Calculated properties

| crystal | space group | case | functional | result |
|---|---|---|---|---|
| BaPbGeO4 | P212121 | - | r2SCAN meta-GGA | C11 91.7 GPa; C12 33.4 GPa; C13 49.8 GPa; C22 58.0 GPa; C23 38.2 GPa; C33 114 GPa |
| CuSeO3 | P-1, No. 2 | - | r2SCAN and HSE06 | frequency of the strongest IR mode 752 1/cm; band strength A of the most intense IR absorption 243 km/mol; combined IR intensity of all vibrational modes 2271 km/mol; highest longitudinal-optic (LO) polar mode frequency 843 1/cm |
| Ca2SiSe4 | Pnma | at 300 K | r2SCAN+rVV10 | κ_lat 2.3 W/mK; κ_L (isotopically pure) 2.4 W/mK; phonon thermal conductivity for a grain size of 100 nm 1.7 W/mK; lattice thermal diffusivity α_L 1.7 mm²/s; volumetric heat capacity at constant volume 1.37 MJ/(m³ K); heat-capacity-weighted relative anharmonic linewidth (% of phonon frequency) 1.7 |
| KSb2(PO4)(SO4)2 | P-1, No. 2 | conduction electrons | r2SCAN + SOC | Seebeck coefficient at 900 K and a carrier concentration of 1e+18 cm⁻³ -725 μV/K; Seebeck coefficient at 900 K and a carrier concentration of 1e+19 cm⁻³ -527 μV/K; Seebeck coefficient at 900 K and a carrier concentration of 1e+20 cm⁻³ -329 μV/K; Seebeck coefficient at 900 K and a carrier concentration of 1e+21 cm⁻³ -134 μV/K |